DFT results

r2SCAN+rVV10 gives tetragonal YGeS [P4/nmm, #129] an energy width of the hyperbolic regime of 0.84 eV, a CIELAB chroma C*$_{ab}$ of 21, a CIE 1976 lightness (L*) of 76, an a* of 0.00, a CIE b* of 21 and a lowest principal plasma energy of 1.23 eV.
r2SCAN+rVV10 predicts that tetragonal ZrAsTe [P4/nmm, #129] has an energy width of the hyperbolic regime of 0.46 eV, a CIELAB chroma C*$_{ab}$ of 4, a CIE 1976 lightness (L*) of 76, an a* of -1, a CIE b* of 4 and a lowest principal plasma energy of 1.48 eV.